Simulation summary

With ωB97M(2)//PBE0-D3(BJ), we obtain for the gas-phase reaction PtCl2(tmeda) → PtCl2 + tmeda (tmeda: tetramethylethylenediamine) (remark: not checked against measurements; spin-orbit coupling is treated only roughly) a BDE_298 of 347.8 kJ/mol.
With ωB97X-D3(BJ), we obtain for gaseous GeCl3(NCO)⁻ (doublet, anion of: trichloro(isocyanato)germane) a highest chlorine atomic spin population (Hirshfeld) of 0.23 and a Hirshfeld spin population on the isocyanato ligand of 0.04.
With r2SCAN ΔSCF on r2SCAN+rVV10 geometries, we obtain for a C atom (in C4F5; bonded to 2 C and F) of reacted hexafluorobutadiene (split into C4F5 (on Si) and F (on Si)) on H-terminated Si(100)-(2×1) (one H per dimer atom) (0.85 nm⁻² coverage) (remark: not checked against measurements; other products may be lower) a core-level C 1s binding-energy shift (relative to C bonded to 2 C and F in gaseous C4F6) of -2.08 eV, an initial-state part of the C 1s shift (relative to C bonded to 2 C and F in gaseous C4F6) of -0.47 eV and a final-state (screening) part of the C 1s shift (relative to C bonded to 2 C and F in gaseous C4F6) of -1.61 eV.
Calculations on the reaction O-H* + Si(nPr)(OMe)3 → O-Si(nPr)(OMe)2* + MeOH (Si(nPr)(OMe)3 = trimethoxy(propyl)silane) on amorphous TiO2 with 4.1 OH per nm² (1.46 nm² cell) with optB88-vdW//r2SCAN+rVV10 (remark: not checked against measurements; one patch of a glass that a learned potential made) yield a reaction energy to the adsorbed products, relative to the separated reactants of -0.94 eV, an overall reaction energy, separated reactants to separated products of -0.44 eV, an overall reaction energy, separated reactants to separated products (annealed surface) of -0.63 eV and an energy cost of desorbing the volatile by-product of 0.50 eV.
Calculations on bis(acetylacetonato)dicarbonylruthenium adsorbed on a full inhibitor layer of acetic acid (bound by AcOH + OH* → C2H3O2* + H2O; 3.4 per nm²), less one molecule per cell, on amorphous SiO₂ surface bearing 4.1 OH groups per nm² (A = 1.45 nm² per cell) with r2SCAN+rVV10 (remark: not checked against measurements; one patch of a glass that a learned potential made; the slab has a lower form) yield a molecular adsorption energy (negative if bound) of -0.99 eV.
Calculations on the 12 O atoms (those within 4 Å of the defect) at an O vacancy (charge +2; the missing O was bonded to 1 In and 3 Zn; nearest metals Zn at 1.9 Å, Zn at 2.1 Å, In at 2.2 Å, Zn at 2.5 Å and Zn at 3.6 Å) in amorphous 1:1:4 indium-gallium-zinc oxide with r²SCAN (remark: not checked against measurements; a learned potential made the glass; without the cell's charged background, about 0.2 eV higher per unit of positive charge) yield a mean O 1s binding energy shift in the initial-state approximation, relative to the same atoms without the defect of 0.33 eV.
With scalar-relativistic CCSD(T), we obtain for an isolated pair of neutral Se and I atoms (lowest electronic state found, relative to the separate atoms) (remark: not checked against measurements) an interaction potential at an internuclear distance of 2.4 Å of -2.027 eV.
With RPBE//rev-vdW-DF2, we obtain for an adlayer of MeCp on Al/Sc-terminated Al3Sc(111) (1.16 nm² cell) (remark: not checked against measurements; a forced packing, past saturation) a mean energy of formation per adsorbate from CH₄(g) and H₂(g) at 4.3 per nm² of 8.08 eV.